elementary step H2* → 2H* on Mo(321) with a H precoverage of 13.5 × 10¹⁴ atoms/cm², 1.11 nm² cell by harmonic transition-state theory on optB88-vdW//rev-vdW-DF2 (remark: the same calculation in rev-vdW-DF2 missed its lab check on clean surfaces' barriers) → log10 of the forward rate constant in s⁻¹ (200 °C) 12.4, log10 of the forward rate constant in s⁻¹ (300 °C) 12.5, log10 of the forward rate constant in s⁻¹ (400 °C) 12.6, log10 of the backward rate constant in s⁻¹ (300 °C, per site at unit coverages) 7.6, log10 of the reaction probability per collision from the gas (300 °C, if the layer doesn't block it) -1.6
step with initial state cyclo[C(CHC)CCCHCHCH]* and final state CCHCHCHC(C)CHC* on Ru (10-11) by harmonic transition-state theory on rev-vdW-DF2 (remark: this method missed its lab check on barriers; the barrier may be far too high, as the path may not begin at the reactant's lowest pose) → log10 of the forward rate constant in s⁻¹ (200 °C) 0.9, log10 of the forward rate constant in s⁻¹ (300 °C) 3.1, log10 of the forward rate constant in s⁻¹ (400 °C) 4.7, log10 of the backward rate constant in s⁻¹ (300 °C) -0.9
the reaction SiClCH3* → CH3* + SiCl* on Si-terminated hexagonal MoSi2(10-11) by harmonic transition-state theory on RPBE//rev-vdW-DF2 → log10 of the forward rate constant in s⁻¹ (200 °C) 0.1, log10 of the forward rate constant in s⁻¹ (300 °C) 2.3, log10 of the forward rate constant in s⁻¹ (400 °C) 3.8, log10 of the backward rate constant in s⁻¹ (300 °C, per site at unit coverages) 0.1
H-transfer step CH3OH(ad) + hfac(ad) → CH3O(ad) + hfacH(ad) on the (211) facet of Rh, Hhfac: hexafluoroacetylacetone (enol), hfac: hexafluoroacetylacetonate by harmonic transition-state theory on RPBE//rev-vdW-DF2 → log10 of the forward rate constant in s⁻¹ (200 °C, per site at unit coverages) 11.0, log10 of the forward rate constant in s⁻¹ (300 °C, per site at unit coverages) 11.2, log10 of the forward rate constant in s⁻¹ (400 °C, per site at unit coverages) 11.3, log10 of the backward rate constant in s⁻¹ (300 °C, per site at unit coverages) 6.4